First-principles data

SrY$_{2}$O (space group No. 166) / DFT (r2SCAN) / bulk modulus K: 47 GPa
CrAl$_{3}$ (space group No. 139) / DFT (r2SCAN) / E$_{f}$: -0.20 eV/atom [lab value: CrAl3 (phase not stated): formation enthalpy -12 kcal/mol (298 K)]
MgCo$_{4}$P$_{12}$O$_{36}$ (space group No. 1) / DFT (r2SCAN) / elastic shear modulus: 44 GPa / Young modulus: 111 GPa
BiGaSe$_{3}$ (space group No. 40) / HSE06+D3 / calculated minimum direct band gap: 1.88 eV / bandgap calculated with spin–orbit coupling (SOC): 1.49 eV / crystallographic density D$_{x}$: 6.26 g/cm3 / signed distance to the hull of all other phases (positive above): 52 meV/atom
PdSc$_{8}$In$_{7}$F$_{48}$ (space group No. 2) / DFT (r2SCAN) / crystallographic density D$_{x}$: 3.78 g/cm3 / signed distance to the hull of all other phases (positive above): 10 meV/atom / E$_{coh}$: 4.93 eV/atom
Ba4VN4 (space group P-1) / a fit to the RPA's screening (on r2SCAN's bands) / screening parameter μ: 1.20 Å⁻¹
BaFe2Al9 (space group P6/mmm), (10-10) surface / DFT (r2SCAN) / WF: 3.49 eV
La$_{2}$Pt$_{2}$O$_{7}$ (space group No. 227) / DFT (r2SCAN) / mean atomic volume: 13.3 Å3/atom
In$_{2}$V$_{2}$O$_{7}$ (space group No. 227) / DFT (r2SCAN) (remark: the magnetic order is undecided) / largest site-resolved magnetic moment: 0.80 μB / J$_{s}$: 0.20 T / FM stabilisation energy against the most favourable competing order: 1 meV per magnetic atom
calcium monoaluminate (space group No. 14) / DFT (r2SCAN) (remark: with most of the surface rearranged) / weighted surface energy of the Wulff shape: 1.50 J/m^2 / area fraction of the dominant facet family in the Wulff shape: 12 % / equilibrium crystal shape (ECS) flatness: 1.187 / elongation of the equilibrium morphology: 1.01 / Wulff shape sphericity Ψ: 0.95 / 5 nm particle formation energy: -3.169 eV/atom
Sr$_{2}$Pt$_{2}$Ga (space group No. 15), (11$\bar{1}$) slab / BEEF-vdW, on RPBE's structures / H adsorption energy (BEEF-vdW): -0.38 eV / ΔE_CO* (BEEF-vdW): -1.44 eV / hydrogen adsorption energy minus CO adsorption energy calculated with the BEEF-vdW functional: 1.06 eV
BaCaZr2O6 (space group I4mm) / DFT (r2SCAN) / calculated energy gap: 3.89 eV
HfGeS3 (space group Pnma) / HSE06+D3 / calculated minimum direct band gap: 1.58 eV / bandgap calculated with spin–orbit coupling (SOC): 1.56 eV / crystallographic density D$_{x}$: 5.31 g/cm3 / signed distance to the hull of all other phases (positive above): 14 meV/atom
NiSn15Te16 (space group R3m) / r2SCAN+rVV10 (remark: the magnetic order is undecided) / magnetization M: 0.00 μB/atom
MnPt$_{2}$Al$_{4}$ (space group No. 123) / DFT (r2SCAN) / bulk modulus K: 150 GPa
PdAl8Si7O28 (space group P1) / DFT (r2SCAN) / elastic shear modulus: 76 GPa / Young modulus: 190 GPa